Within ωB97M-V with measured sublimation enthalpies and rev-vdW-DF2's formation energy of the solid, the reaction IrH(PF3)4(g) + Al(C2H5)3(g) → IrAl(s) + 4 PF3(g) + 3 C2H4(g) + 2 H2(g) (remark: this method missed its lab check) is found to have a ΔH_r at 298 K of 3.07 eV.

the reaction RhCp(CO)2(g) + 5/2 N2O(g) → Rh(s) + 3/4 CpH(g) + CO2(g) + 9/4 CO(g) + 5/2 N2(g) + 1/4 H2O(g) was studied in ωB97M(2) with measured sublimation enthalpies (remark: the same calculation in ωB97M-V missed its lab check), where its ΔH_r at 298 K equals -6.44 eV.

Within CCSD(T) with measured sublimation enthalpies, the reaction Ru(EtCp)(dmpd)(g) + chd(g) → Ru(s) + cyclo[C(CHCH3)CHCHCHCH](g) + cyclo[CH2CH2CH2CH2CHCH](g) + 2 CH3CCH(g) + 1/2 C2H4(g) (chd: 1,3-cyclohexadiene, dmpd: 2,4-dimethylpentadienyl) is found to have a ΔH_r at 298 K of 3.58 eV.

the reaction 2 RuCp2(g) + 3 SiH2I2(g) → Ru2Si3(s) + 10 C2H2(g) + 3 H2(g) + 3 I2(g) was studied in ωB97M(2) with measured sublimation enthalpies and rev-vdW-DF2's formation energy of the solid (remark: the same calculation in ωB97M-V missed its lab check), where its ΔH_r at 298 K equals 21.33 eV.

the reaction TiI4(g) + 4 SiHCl3(g) + 2 H2(g) → TiSi2(s) + 2 SiCl4(g) + 4 HCl(g) + 4 HI(g) was studied in ωB97M(2) with measured sublimation enthalpies and rev-vdW-DF2's formation energy of the solid (remark: the same calculation in ωB97M-V missed its lab check), where its ΔH_r at 298 K equals 5.38 eV.

Within CCSD(T) with measured sublimation enthalpies and rev-vdW-DF2's formation energy of the solid, the reaction Ni(CH₂CHCH₂)₂(gas) + 2 SiH₄(gas) ⟶ NiSi₂(solid) + 3 C₂H₂(gas) + 6 H₂(gas) is found to have a ΔH_r at 298 K of 3.74 eV.

Within ωB97M-V with measured sublimation enthalpies and rev-vdW-DF2's formation energy of the solid, the reaction CoH(PF3)4(g) + Al(C2H5)3(g) → CoAl(s) + 4 PF3(g) + 3 C2H4(g) + 2 H2(g) (remark: this method missed its lab check) is found to have a ΔH_r at 298 K of 2.13 eV.

Within ωB97M(2) with measured sublimation enthalpies and rev-vdW-DF2's formation energy of the solid, the reaction IrH(PF3)4(g) + SiH3CH3(g) → IrSi(s) + 4 PF3(g) + 3/2 H2(g) + CH4(g) (remark: the same calculation in ωB97M-V missed its lab check) is found to have a ΔH_r at 298 K of 1.37 eV.

Within ωB97M-V with measured sublimation enthalpies and rev-vdW-DF2's formation energy of the solid, the reaction Ru(dmbd)(CO)3(g) + 6 Al(C2H5)3(g) → RuAl6(s) + dmbd(g) + 9 C2H4(g) + 9 C2H6(g) + 3 CO(g) (dmbd: 2,3-dimethylbutadiene) (remark: this method missed its lab check) is found to have a ΔH_r at 298 K of 1.06 eV.

the reaction Ir(MeCp)(chd)(g) + 9/2 CH3CH(CH3)OH(g) → Ir(s) + 9/2 CH3C(CH3)O(g) + 6 C2H4(g) (chd: 1,3-cyclohexadiene) was studied in ωB97M(2) with measured sublimation enthalpies (remark: the same calculation in ωB97M-V missed its lab check), where its ΔH_r at 298 K equals 4.59 eV.

the reaction Ti(N(CH3)2)3Cp(g) + 4 Al(CH3)3(g) + 9/2 H2(g) → Al3Ti(s) + AlCp(g) + 3 CH3NCH2(g) + 12 CH4(g) was studied in CCSD(T) with measured sublimation enthalpies and rev-vdW-DF2's formation energy of the solid, where its ΔH_r at 298 K equals -2.32 eV.

the reaction MoO2Cl2(g) + 2 NH3(g) → Mo(s) + N2(g) + 2 HCl(g) + 2 H2O(g) was studied in CCSD(T) with measured sublimation enthalpies, where its ΔH_r at 298 K equals 0.28 eV.

Within ωB97M(2) with measured sublimation enthalpies and rev-vdW-DF2's formation energy of the solid, the reaction 3 Ir(C2H4)2Cp(g) + 10 SiH3Cl(g) → Ir3Si5(s) + 3 CpH(g) + 5 SiCl2(g) + 6 C2H4(g) + 27/2 H2(g) (remark: the same calculation in ωB97M-V missed its lab check) is found to have a ΔH_r at 298 K of 4.20 eV.

Within ωB97M(2) with measured sublimation enthalpies and rev-vdW-DF2's formation energy of the solid, the reaction Ni(PF3)4(g) + SiHCl3(g) + H2(g) → NiSi(s) + 4 PF3(g) + 3 HCl(g) (remark: the same calculation in ωB97M-V missed its lab check) is found to have a ΔH_r at 298 K of 4.92 eV.

Within ωB97M-V with measured sublimation enthalpies, the reaction Ni(tmeda)Cl2(g) + [Al(N(CH3)2)3]2(g) → Ni(s) + 2 Al(N(CH3)2)2Cl(g) + tmeda(g) + 2 CH3NCH2(g) + H2(g) (tmeda: tetramethylethylenediamine) (remark: this method missed its lab check) is found to have a ΔH_r at 298 K of 3.75 eV.

Within ωB97M(2) with measured sublimation enthalpies and rev-vdW-DF2's formation energy of the solid, the reaction RhH(PF3)4(g) + Al(C2H5)3(g) → RhAl(s) + 4 PF3(g) + 3 C2H4(g) + 2 H2(g) (remark: the same calculation in ωB97M-V missed its lab check) is found to have a ΔH_r at 298 K of 2.49 eV.

the reaction 3 Rh(C2H4)2Cp(g) + 8 SiH3Cl(g) → Rh3Si4(s) + 3 CpH(g) + 4 SiCl2(g) + 6 C2H4(g) + 21/2 H2(g) was studied in CCSD(T) with measured sublimation enthalpies and rev-vdW-DF2's formation energy of the solid, where its ΔH_r at 298 K equals 0.47 eV.

Within ωB97M-V with measured sublimation enthalpies and rev-vdW-DF2's formation energy of the solid, the reaction Sc(MeCp)3(g) + 3/2 [AlI3]2(g) + 3 H2(g) → Al3Sc(s) + 3 cyclo[C(CH2)CHCHCHCH](g) + 9 HI(g) (remark: this method missed its lab check) is found to have a ΔH_r at 298 K of 15.36 eV.

Within ωB97M(2) with measured sublimation enthalpies and rev-vdW-DF2's formation energy of the solid, the reaction 3 Mo(N(CH3)2)4(g) + 1/2 Si2Cl6(g) → Mo3Si(s) + 12 CH3NCH2(g) + 9/2 H2(g) + 3 HCl(g) (remark: the same calculation in ωB97M-V missed its lab check) is found to have a ΔH_r at 298 K of 7.83 eV.

Within ωB97M-V with measured sublimation enthalpies and rev-vdW-DF2's formation energy of the solid, the reaction 2 Ni(CO)4(g) + SiH4(g) → Ni2Si(s) + 8 CO(g) + 2 H2(g) (remark: this method missed its lab check) is found to have a ΔH_r at 298 K of -0.29 eV.

the reaction Cu(hfac)(vtms)(g) + 3 [Al(CH3)2Cl]2(g) → CuAl2(s) + Al(hfac)(CH3)2(g) + 3 Al(CH3)Cl2(g) + vtms(g) + 7/3 CH3CCH(g) + 35/6 H2(g) (hfac: hexafluoroacetylacetonate, vtms: vinyltrimethylsilane, SiC5H12) was studied in ωB97M-V with measured sublimation enthalpies and rev-vdW-DF2's formation energy of the solid (remark: this method missed its lab check), where its ΔH_r at 298 K equals 8.43 eV.

the reaction MoCl₄(gas) + 6 SiH₂Cl₂(gas) ⟶ MoSi₂(solid) + 4 SiCl₄(gas) + 6 H₂(gas) was studied in CCSD(T) with measured sublimation enthalpies and rev-vdW-DF2's formation energy of the solid, where its ΔH_r at 298 K equals -5.75 eV.

Within ωB97M-V with measured sublimation enthalpies and rev-vdW-DF2's formation energy of the solid, the reaction CoCp(CO)2(g) + 2 SiH3N(CH3)2(g) → CoSi2(s) + 2 CH3NCH2(g) + 5/2 C2H2(g) + 2 CO(g) + 4 H2(g) (remark: this method missed its lab check) is found to have a ΔH_r at 298 K of 5.78 eV.

Within CCSD(T) with measured sublimation enthalpies and rev-vdW-DF2's formation energy of the solid, the reaction Ta(CH3O)5(g) + 2 SiH2Cl2(g) → TaSi2(s) + 5 CO(g) + 15/2 H2(g) + 4 HCl(g) is found to have a ΔH_r at 298 K of 9.91 eV.